Computed values

With r²SCAN, we obtain for YAg5Cl8 in I-4 a formation energy of -1.18 eV/atom.
With r²SCAN, we obtain for tetragonal intermetallic Hf₂RhZn in No. 123 an interband ε2 (0.5 eV) of 59, an interband ε2 (0.75 eV) of 39, an interband ε2 (1 eV) of 25, an interband ε2 (1.25 eV) of 25, an interband ε2 (1.5 eV) of 25 and an interband ε2 (2 eV) of 21.
With r²SCAN, we obtain for tetragonal intermetallic Zr₄InSn in No. 124 an elastic constant (C11) of 156 GPa, an elastic constant (C12) of 71.6 GPa, an elastic constant (C13) of 70.1 GPa, an elastic constant (C33) of 209 GPa, an elastic constant (C44) of 81.7 GPa and an elastic constant (C66) of 50.9 GPa.
Calculations on monoclinic ordered CaIrGa₁.₅Al₀.₅ in No. 8 with r²SCAN yield a formation energy of -0.69 eV/atom.
Calculations on trigonal rubidium silver zirconium bromide RbAgZrBr₆ in No. 163 with r²SCAN with spin–orbit coupling yield a r2SCAN gap with the coupling of 2.22 eV.
With r²SCAN+U, we obtain for rhombohedral Sr₃Fe₂Se₆O₁₈ in No. 167 a nearest neighbours (Se–O) of 1.67 Å, a nearest neighbours (Fe–O) of 2.02 Å and a nearest neighbours (Sr–O) of 2.58 Å.
With r²SCAN, we obtain for orthorhombic intermetallic Sc₆IrAg₅ in No. 71 a shear modulus of 33.2 GPa, a Young's modulus of 89.5 GPa, a Poisson ratio of 0.35, a density of 7.18 g/cm³, a hydrostatic bulk modulus of 98.0 GPa and a universal anisotropy index of 0.58.
Calculations on cubic intermetallic YPdPtSn in No. 216 with r²SCAN yield an interband ε2 (0.5 eV) of 71, an interband ε2 (0.75 eV) of 26, an interband ε2 (1 eV) of 18, an interband ε2 (1.25 eV) of 35, an interband ε2 (1.5 eV) of 28 and an interband ε2 (2 eV) of 9.2.
Calculations on monoclinic scandium tantalum iron phosphide Sc₄TaFe₁₉P₁₂ in No. 6 with r²SCAN yield a nearest neighbours (Fe–P) of 2.16 Å, a nearest neighbours (Ta–P) of 2.52 Å and a nearest neighbours (Sc–P) of 2.72 Å.
With r²SCAN, we obtain for orthorhombic intermetallic TaPt₂Zn₂ in No. 65 a states at the Fermi level per eV per atom of its element (Ta 5d) of 0.72, a states at the Fermi level per eV per atom of its element (Pt 5d) of 0.21 and a states at the Fermi level per eV per atom of its element (Zn 3d) of 0.006.
With r²SCAN, we obtain for orthorhombic niobium copper silicide Nb₃Cu₄Si₄ in No. 71 a mean interband ε2 from 800 to 2500 nm of 28.
Calculations on tetragonal intermetallic NbCoRu₂ in No. 123 with r²SCAN yield an interband ε2 (0.5 eV) of 116, an interband ε2 (0.75 eV) of 65, an interband ε2 (1 eV) of 51, an interband ε2 (1.25 eV) of 44, an interband ε2 (1.5 eV) of 38 and an interband ε2 (2 eV) of 39.